Simulation summary

rhombohedral CsAlTiO$_4$ (R-3m, #166) by r²SCAN+U → density 3.23 g/cm3, energy relative to competing phases 56 meV/atom
tetragonal YTiGe (P4/nmm, #129) by r2SCAN → density 5.50 g/cm3, energy relative to competing phases -52 meV/atom, cohesive energy (E$_{coh}$) 5.04 eV/atom, N(E$_F$) 0.37 per eV per atom
AcSn2Br7 (P21) by r²SCAN+rVV10 → density 5.35 g/cm3, energy relative to competing phases 28 meV/atom, cohesive energy (E$_{coh}$) 3.54 eV/atom
tetragonal Li$_2$MgSiSe$_4$ (P-42c, #112) by r²SCAN+rVV10 → density 3.42 g/cm3, cohesive energy (E$_{coh}$) 3.67 eV/atom